When a Tc substitutional on Hf in monoclinic HfO2 (charge 0, spin 3/2, about C1 symmetry, nucleus: Hf with 7 O at 2.04 to 2.22 Å, 3.17 Å from the atom with the most spin) is calculated with HSE06 (remark: hardly checked against measurements for such a metal; the isotropic part lacks core polarization), the Hf-177 isotropic HFCC is 9.98 MHz and the dipolar ¹⁷⁷Hf hyperfine coupling constant T (A∥ = a_iso + 2T) is 0.47 MHz.